First-principles data

r²SCANh gives In15Mo8SbO48 (space group Cmm2) a formation energy of -1.9 eV/atom. HSE06 gives Ge2 N8 Si1 Ti1 Zn4 (space group P21) a calculated band gap of 4.0 eV. the study of adsorption in HSE06 (starting from r²SCAN's structures) predicts that the Al1 Cu1 Li2 P2(112) surface (space group P-4m2) (slab: large) has an adsorption energy of CO by HSE06 of -0.43 eV. r2SCAN predicts that As4 Mg23 N8 Sb4 Zn1 (space group Amm2) has a net magnetic moment of 0.0 μB/atom. r2SCAN gives Co10 Th1 Y1 (space group P6/mmm) a density of 9.02 g/cm³, an energy above competing phases of 33 meV/atom, a cohesive energy of 4.83 eV/atom and a states at Fermi level of 1.16 per eV per atom. r2SCAN gives the C1 Fe12 N2(112) surface (space group C2/c) a surface energy of 2.1 J/m2. r²SCAN+rVV10 gives lanthanum monosilicide (LaSi) (space group Cmcm) a shear modulus of 46 GPa and a Young's modulus of 114 GPa. r²SCAN+rVV10 gives As1 Ga1 Si2 (space group R3m) a density of 3.93 g/cm³, an energy above competing phases of 49 meV/atom and a cohesive energy of 4.10 eV/atom. When Ta2O5 (phase not stated) is measured, the band gap is 4.2 eV (300 K). DD-r²SCANH with spin-orbit coupling gives B-tantalum(V) oxide a calculated band gap of 5.3 eV. Experiment gives ZnO (P63mc) a saturation moment per atom of 0.0045 μB (298 K, defect-induced magnetism, 480 nm thick film, maximum versus thickness; bulk is diamagnetic, SQUID magnetometry). r²SCAN+rVV10 gives wurtzite ZnO (space group P63mc) a net magnetic moment of 0.0 μB/atom. r2SCAN gives Co1 Fe3 (space group P42/mmc) a volume of 11 Å³/atom. LDA predicts that a (110) slab of sodium tetrathioantimonate (Na3SbS4) (space group C2) has a surface energy of 0.3 J/m2.